The Li-Mn pair (Li_Ga–Mn_Ga) in GaN (gallium nitride) (charge 0, spin 1, about Cs symmetry, nucleus: Ga with 4 N at 1.92 to 2.00 Å, 3.18 Å from the atom with the most spin, mean of 2 alike) was studied in PBEsol on HSE06 geometries, where its nuclear quadrupole coupling constant (NQCC) of gallium-69 equals 24.5 MHz and its integrated spin magnetization in the atom's Voronoi volume equals 0.013 electrons.
The N-N pair (N_O–N_O) in monoclinic zirconium dioxide in P2₁/c (S = 1/2 center of charge -1 and roughly Ci (inversion) symmetry, on one O site coordinated by 4 Zr at 2.21 Å on average and another by 4 Zr at 2.21 Å on average) was studied in HSE06 (remark: this charge is never the stable one), where its total spin-up minus spin-down population of the N atoms equals 0.86 electrons, its total spin-up minus spin-down population of the O atoms equals 0.10 electrons and its total spin-up minus spin-down population of the Zr atoms equals 0.04 electrons.
SiH3N(CH3)2 adsorbed on Si-terminated NbSi2(10-12) precovered with 7.8 CH3 per nm² (1.53 nm² cell) was studied in rev-vdW-DF2 (remark: this method missed its lab check on clean surfaces; the surface itself rearranges; may include a further rebuilding of the surface), where its ΔE_ads (negative for stable adsorption) equals -0.36 eV.
A Ga atom (neighbours O at 1.89, 1.91, 1.94 and 2.05 Å; H at 1.65 Å; nearest metal In at 3.15 Å; 1.65 Å from the defect) at an O vacancy holding two H (charge 0; as two H on metals; the missing O was bonded to 3 In and 1 Ga; nearest metals Ga at 2.1 Å, In at 2.2 Å, In at 2.2 Å, In at 2.3 Å and In at 3.6 Å) in amorphous In-Ga-O with In:Ga = 3:1 was studied in LAK ΔSCF on r2SCAN geometries (remark: not checked against measurements; a learned potential made the glass), where its Ga 2p chemical shift in binding energy, referenced to the average of all Ga sites in the defect-free film equals 0.05 eV.
Within PBEsol ΔSCF on r2SCAN+rVV10 geometries, a surface Hf atom (bonded to 6 O, and to N of the adsorbate; 1.9 Å below the adsorbate-free surface's top heavy atom) beside the adsorbed product of the step O-H* + Zr(NMe2)4 → O-Zr(NMe2)3* + HNMe2 on hydroxylated monoclinic HfO2(-111), with 2.3 terminal OH, 2.3 bridging OH and 2.3 H2O per nm² (coverage 0.76 per nm²) (remark: its lab check passed, but had no case like this; the product may have lower forms; less sure for a transition metal in a compound) is found to have a Hf 4f7/2 BE shift from the substrate signal of 0.24 eV.
a shorted capacitor of polar (Pca21) Hf0.5Zr0.5O2 (111) between Rh(111) electrodes (6 cation planes thick, ordered alloy, fcc Rh strained to fit the film, abrupt single-domain model, polarization counted from cubic fluorite, with 1/2 H added for each outermost cation at its top interface, polarized away from the top interface) was studied in LDA on r2SCAN+rVV10 geometries (remark: not checked against measurements; includes any change in the interface's reconstruction), where its uncorrected E_add(H) relative to the stoichiometric interface and H₂ at 0 K equals -0.45 eV per H added.
Within LAK on r2SCAN geometries, an O atom (bonded to 1 In, 1 Ga and 2 Zn; 2.78 Å from the defect) at an O vacancy holding one H (charge -1; as H on metal; the missing O was bonded to 1 In and 2 Zn; nearest metals Zn at 1.6 Å, Zn at 1.8 Å, In at 1.8 Å, In at 2.8 Å and Zn at 2.8 Å) in amorphous In-Ga-Zn oxide (In:Ga:Zn = 1:1:4) (remark: such values missed their lab check; a learned potential made the glass; metals trap two of the electrons, and in HSE06 such forms are almost never as stable as charge +1) is found to have a NQCC C_Q for ¹⁷O of 2.96 MHz.
gaseous In(CH2Ph)Cl2 (name: (benzyl)dichloroindium) was studied in binary-encounter-Bethe (BEB) theory on G0W0 levels//ωB97X-D3(BJ) (remark: not checked against measurements), where its incident electron energy at maximum ionization cross section equals 72 eV.
Within HSE06, a Mn-for-Al substitution (Mn_Al) in AlN (aluminum nitride) (charge 0, spin 2, about C3v symmetry, nucleus: N with 1 Mn at 1.91 Å and 3 Al at 1.91 Å, 1.91 Å from the atom with the most spin) is found to have a smallest-magnitude principal value of the ¹⁴N hyperfine tensor of -1.49 MHz, a ¹⁴N HFC principal value Aii (second largest in magnitude) of -1.49 MHz, a principal ¹⁴N hyperfine coupling constant of largest magnitude of -7.12 MHz and a core spin-polarisation contribution to the ¹⁴N Fermi contact term of 1.24 MHz.
A Ga atom (bonded to 4 O; 3.55 Å from the defect) at interstitial H (charge -1; as H on metal; nearest metals Ga at 1.5 Å, Ga at 2.5 Å, Ga at 2.8 Å, Ga at 3.2 Å and Ga at 3.4 Å) in glassy Ga₂O₃ was studied in r2SCAN (remark: not checked against measurements; a learned potential made the glass; usually not the lowest form at this charge; without the cell's charged background, about 0.2 eV higher per unit of positive charge; with the core hole its sign may differ), where its Ga 1s binding energy shift in the initial-state approximation, relative to the Ga mean in the pristine film equals 0.23 eV and its Ga 1s BE shift (initial state only, same atom, defective minus pristine) equals -0.20 eV.
Within PBEsol on HSE06 geometries, the Sb-Te pair (Sb_Si–Te_Si) in Si (silicon) (charge 0, spin 1/2, about C3v symmetry, nucleus: Sb with 3 Si at 2.54 Å and 1 Te at 3.25 Å, part of the defect, 4.05 Å from the atom with the most spin) (remark: the cell is far too small for this state) is found to have a ¹²¹Sb quadrupolar coupling constant CQ of 157 MHz and an integrated spin magnetization in the atom's Voronoi volume of 0.008 electrons.
The Cl-Cl pair (Cl_O–Cl_O) in cuprite (copper(I) oxide) (charge 0, atom: O with 4 Cu at 1.81 to 2.03 Å, 2.0 Å from the defect) was studied in r2SCAN, where its ground-state partial charge on oxygen from Bader analysis equals -1.10 e and its shift in the QTAIM atomic charge of O from its value in the defect-free crystal equals 0.00 e.